Simulation summary

formula; system; method; remark; quadrupole coupling C_Q of ⁷¹Ga [MHz]
underdense amorphous InGaZnO₄ of density 5.53 g/cm³; "Ga atom (bonded to 4 O; 2.48 Å from the defect) at an O vacancy (charge +2; the missing O was bonded to 3 In and 1 Ga; nearest metals In at 1.7 Å, Ga at 2.5 Å, In at 2.5 Å, In at 2.6 Å and Zn at 3.0 Å)"; LAK on r2SCAN geometries; "such values missed their lab check; a learned potential made the glass; includes a lasting rearrangement of the glass"; 19.7